low-density a-InGaZnO<sub>4</sub> (5.24 g/cm³) with interstitial O, charge -2, as an oxide ion, with O bonded to Ga at 1.85 Å, Zn at 1.93 Å, In at 2.20 Å
functional: r2SCAN meta-GGA
remark: a learned potential made the glass
highest harmonic wavenumber of the defect's atoms, with the host held: 569 cm-1
Bader charge of that O: -1.29 e

2×1-reconstructed clean Si(001), reaction H2S(g) → SH* + H* (dissociative adsorption) at neighbouring atoms of two dimers in one row (bare Si and bare Si), 2.36 nm² cell
functional: HSE06-D3(BJ)//r2SCAN+rVV10
remark: not checked against measurements
adsorption energy before reaction (negative if bound): -0.67 eV
reaction energy (from the separated reactants to the product): -2.43 eV

α-quartz SiO2 [P3221], vacancy of Si next to interstitial H, charge -2, spin 1/2, about C1 symmetry, nucleus: Si with 4 O at 1.60 to 1.68 Å, 3.86 Å from the atom with the most spin
functional: HSE06 hybrid DFT
remark: the isotropic part lacks core polarization
isotropic ²⁹Si hyperfine coupling a: -2.11 MHz
axial ²⁹Si hyperfine coupling b (A∥ = a + 2b): -0.58 MHz

N(ads) on Mo(110) predosed with B to 23.2 atoms per nm², 1.12 nm² cell
functional: optB88-vdW//rev-vdW-DF2
remark: the same calculation in rev-vdW-DF2 missed its lab check on clean surfaces
formation energy (against NH3(g) and H2(g)): -0.65 eV
change in adsorption energy from the clean surface (positive if weaker): 0.36 eV

anatase TiO<sub>2</sub>, Br<sub>O</sub> defect
functional: r2SCAN with HSE06 band edges
remark: a further charge may be stable; this method missed its lab check
highest stable charge: 7 e
lowest stable charge: 0.00 e

beta-Si<sub>3</sub>N<sub>4</sub>, Ir<sub>Si</sub> defect, net spin 2 μB at charge -1 and 1 μB at charge -2
functional: HSE06 hybrid DFT
remark: the spin is unsure; such energies were too low in their lab check
vertical emission energy if radiative (electron capture at charge -1): 0.99 eV
vertical photoionization energy (electron release from charge -2): 2.65 eV
vertical emission energy if radiative (hole capture at charge -2): 3.12 eV
vertical photoionization energy (hole release from charge -1): 4.78 eV

FeCl<sub>2</sub> (10-14), reaction Fe(acac)2* → Fe vacancy + Fe(acac)2(g) at a top Fe atom (originally bonded to 5 Cl), 1.50 nm² cell
functional: rev-vdW-DF2//r2SCAN+rVV10
remark: not checked against measurements; includes a rearrangement of the surface; its electronic state is in doubt; the vacancy's form may be peculiar to r2SCAN+rVV10
desorption energy of the etch product: 0.76 eV

CuAu-ordered GaAlAs2 [P-4m2], Sc on Al's site, an ordered alloy, with the pure elements as reservoirs
functional: HSE06 hybrid DFT
remark: a hybrid suits this metal reservoir poorly; not checked against measurements
formation energy with Fermi level in mid gap: -0.32 eV
most stable charge with Fermi level in mid gap: 0.00 e
formation energy with Fermi level at valence band top (charge 0): -0.32 eV

interstitial oxygen at the Σ3 (112)[1-10] symmetric tilt grain boundary in RuAl with the CsCl structure, 2.29 solute atoms per nm²
functional: LAK + Landauer transport
remark: the same calculation in r2SCAN missed its lab check on pure metals' clean boundaries
specific resistance added to the clean boundary's: 0.352 fΩ m²
specific resistance: 1.05 fΩ m²
mean electron reflection probability: 58.9 %
Landauer conductance per area: 0.5610 ×10¹⁵ S/m²

isolated neutral V–Co atom pair, lowest electronic state found, the interaction energy over the bare nuclei's repulsion
functional: scalar-relativistic r2SCAN
remark: not checked against measurements
screening function (0.2 Å apart): 0.255
screening function (0.25 Å apart): 0.194
screening function (0.3 Å apart): 0.149
screening function (0.35 Å apart): 0.117
screening function (0.4 Å apart): 0.0946
screening function (0.45 Å apart): 0.0772

HF attack on the germanium model cluster GeH(GeH<sub>3</sub>)F-GeH<sub>3</sub> with Ge–Ge bond rupture in aqueous solution, 3 further explicit waters, etchant at 1 mol/L, associative path
functional: ωB97M-V/C-PCM//B3LYP-D4
remark: this method missed its lab check; ωB97M-V's barriers for Ge and SiGe are far above those from measured etch rates
Gibbs energy barrier at 25 °C (largest rise from the reactants or any minimum reached first): 165.9 kJ/mol
log10 of the Eyring rate per bond in s⁻¹ (25 °C, 1 mol/L of etchant): -16.3

gas-phase reaction Co(iPr-amd)2 + NH3 → Co(NH2)(iPr-amd) + HiPr-amd, iPr-amd: N,N'-diisopropylacetamidinato
functional: r2SCAN-D4//PBE0-D3(BJ)
remark: not checked against measurements
reaction enthalpy at 298 K: 91.6 kJ/mol

polar dissociation of an isolated RuI(CO)<sub>4</sub> molecule to Ru(CO)<sub>4</sub>⁺ and I⁻ by electron impact
functional: PBE0-D3(BJ)//ωB97X-D3(BJ)
remark: not checked against measurements
thermochemical threshold energy at 0 K: 6.51 eV

bare α-Al2O3(0001), ordered monolayer of the thiol C11H22S (R-SH → RS* + H*, R = undec-10-enyl, H* on a surface anion), 5.11 molecules per nm², 1 per cell
functional: optB88-vdW on rev-vdW-DF2 geometries
remark: not checked against measurements
reaction energy per molecule (from the uncoated surface and the gas, negative if favourable): -2.65 eV

single Cu adatom on Ta(110) with 0.25 ML Mg substituted into the top layer
functional: DFT (PBEsol)
remark: the same calculation in r2SCAN+rVV10 missed its lab check on metal adatoms; the added element's arrangement is assumed
adsorption energy from the free atom (negative if bound): -4.013 eV

CCHCH<sub>2</sub>CCCH<sub>2</sub>CH<sub>2</sub>CO* dissociation to CCHCHCCCH<sub>2</sub>CH<sub>2</sub>CO* + H* at the (211) surface of iridium
functional: optB88-vdW//rev-vdW-DF2
remark: the same calculation in rev-vdW-DF2 missed its lab check
activation barrier from the adsorbed reactant: 0.79 eV

CH2CH adsorbed on Si-terminated C49-TiSi2(021) (axes a < c < b)
functional: rev-vdW-DF2
net Bader charge on the adsorbate: -0.87 e
work function change on adsorption (one adsorbate per 1.36 nm²): -0.26 eV
highest harmonic wavenumber of the adsorbate: 3109 cm-1

Au2 Sr3 [R-3], r2SCAN structure
functional: LAK + Boltzmann transport with a constant mean free path
remark: the same calculation in r2SCAN missed its lab check; the mean Hall coefficient's sign depends on the scattering that is assumed
ordinary weak-field Hall coefficient at 295 K (negative if electron-like) (field along a): 1.51 ×10⁻¹⁰ m³/C
ordinary weak-field Hall coefficient at 295 K (negative if electron-like) (field along c): 1.84 ×10⁻¹⁰ m³/C
ordinary weak-field Hall coefficient at 295 K (negative if electron-like) (averaged over directions): 1.62 ×10⁻¹⁰ m³/C

β-Ga<sub>2</sub>O<sub>3</sub>, Zn<sub>Ga</sub> defect, charge 0, spin 1/2, on the Ga site with 4 O at a mean 1.84 Å, about Cs symmetry
functional: PBEsol on HSE06 geometries
net spin on all the Ga atoms: -0.01 electrons
net spin on all the O atoms: 0.97 electrons
net spin on all the Zn atoms: 0.04 electrons

the reaction CpH* → (Cp)* + H* on Ru(0001)
functional: rev-vdW-DF2
remark: this method missed its lab check
activation barrier from the adsorbed reactant: 0.27 eV
energy of the transition state relative to the gas-phase reactant: -2.10 eV

Lu-Ta co-doped m-ZrO<sub>2</sub> (P21/c), 12.5 cat% Lu and 12.5 cat% Ta, stress-free, one quasi-random Zr24Lu4Ta4O64 cell
functional: HSE06 hybrid DFT
remark: not checked against measurements
mean optical permittivity: 4.50

an extra Sn atom in amorphous sp²-bonded BN, charge +2, Fermi level at mid-gap, mean over cells' lowest sites
functional: DD-PBE0 on r2SCAN geometries
remark: not checked against measurements; the glass is a bond-switching model; the glass settled further in some cells; this method may prefer other sites
solution energy (against a free Sn atom): -2.47 eV

gaseous Nb(NtBu), name: (tert-butylimido)niobium
functional: r2SCAN-D4//ωB97X-D3(BJ)
remark: not checked against measurements
vertical ionization energy: 6.48 eV
adiabatic ionization energy: 6.47 eV
vertical electron affinity: 0.64 eV
adiabatic electron affinity: 0.69 eV
anion vertical detachment energy: 0.68 eV

an isolated pair of neutral Mn and Bi atoms, lowest electronic state found, spin-unrestricted
functional: scalar-relativistic r2SCAN
expectation value of S² (0.35 Å apart): 2.01
expectation value of S² (0.4 Å apart): 0.00
expectation value of S² (0.45 Å apart): 0.00
expectation value of S² (0.5 Å apart): 0.00
expectation value of S² (0.6 Å apart): 0.00
expectation value of S² (0.7 Å apart): 2.01